DFT results

SnWS5 in C2, +4.5% shear strain between [010] and [100] by PBE (remark: doubtful: the cells may differ in a second way, such as a distortion that only some of them made, so their differences needn't come from the stated change) => mean electron mass 0.64 m_e
vanadium(III) nitride in P6₃/mmc, under 9 GPa pressure by MACE-MPA-0 (machine-learned potential) => enthalpy relative to the rocksalt structure 92.01 meV/atom
CsLiO in P6₃/mmc by optB88-vdW (remark: without LO-TO splitting) => top optical phonon 514 cm-1
Hf3TiN4 in Pm-3m by SCAN => density of states within about 0.2 eV of the Fermi level 0.372 states/eV per atom
scandium orthoaluminate in C2/m by MACE-MPA-0 (machine-learned potential) => lowest optical phonon at the zone centre (negative if imaginary) 117.2 cm⁻¹
Ga₄P₂AsSb in I4̄, +1.6% (110) biaxial strain by PET-MAD-S 1.6+D3(BJ) (machine-learned potential) => energy relative to the unstrained cell 5.523 meV/atom, mean in-plane stress, positive in tension 2.349 GPa
ordered In₀.₅Ga₀.₅S, 2D form, uniaxial strain ε_xx = +0.5%, x ∥ shortest lattice vector by PBEsol (remark: doubtful) => hole mass (harmonic mean over directions) 3.483 m_e
Na₂LiSb₃S₆ in P2/m by WC => theoretical band gap 0.00 eV
FeGaO₂I₂, 2D form by HSE06 (remark: doubtful) => electron affinity 4.36 eV
CaCdGe in P6̄2m by LDA => volume 21.5 Å³/atom
GdLaSi₄ in I4̄m2 by PBEsol => volume 20.0 Å³/atom
NbAsP in Cm, under 8 GPa pressure by PET-MAD-S 1.6 (machine-learned potential) => volume 16.2 Å³/atom